Calculated properties

At the r2SCAN+rVV10 level, the band of the rock of CH3 bonded to C (the highest in wavenumber of 5 such; 3 modes per cell) at the reacting site after the step O-H* + Hf(OiPr)4 → O-Hf(OiPr)3* + iPrOH on OH-terminated α-cristobalite SiO2(101) with 4.9 single Si-OH groups per nm² (1.6 nm² cell) (remark: such values missed their lab check in r2SCAN+rVV10; the product may have lower forms) shows an intensity-weighted mean harmonic frequency of 1184 1/cm and a harmonic frequency with H replaced by D of 1010 1/cm.
According to DFT (PBEsol), the band of the bend of SiH bonded to two Si and Sn (the lower in wavenumber of 2 such; one mode per cell) at the reacting site after the step H* + H* → H2(g) (at neighbouring atoms of two dimers in one row (Si-H and Sn-H)) on hydrogen-terminated Si(001) 2×1 surface (2.4 nm² cell) (remark: the product may have lower forms) has a harmonic frequency ω of 553 1/cm.
At the DFT (PBEsol) level, the band of the symmetric N-C stretch of CH3 bonded to N (one mode per cell) at the reacting site after the step N-Hf(NH2)(NMe2)2* + NH3 → N-Hf(NH2)2(NMe2)* + HNMe2 (earlier: Hf(NMe2)4 binds at N-H and loses NMe2 as HNMe2, then NH3 replaces the grafted group's NMe2 with NH2, releasing HNMe2) on β-Si3N4(0001) with NH2 and NH coverages of 6.0 and 6.0 nm⁻² (1.5 nm² cell) (remark: such values missed their lab check in r2SCAN+rVV10; another conformer than in r2SCAN+rVV10; the product may have lower forms) shows a harmonic frequency ω of 972 1/cm.
According to rev-vdW-DF2, the band of the O-H stretch of hydrogen-bonded OH bonded to two Hf (the lower in wavenumber of 2 such; one mode per cell) at the reacting site after the step O-H* + O-HfCl3* → (O)2HfCl2* + HCl (earlier: HfCl4 binds at O-H and loses Cl as HCl; one surface proton had also moved) on hydroxylated m-HfO2(001) with 7.6 bridging OH/nm² (1.1 nm² cell) (remark: such values missed their lab check in r2SCAN+rVV10; the product may have lower forms) has a harmonic frequency ω of 2865 1/cm.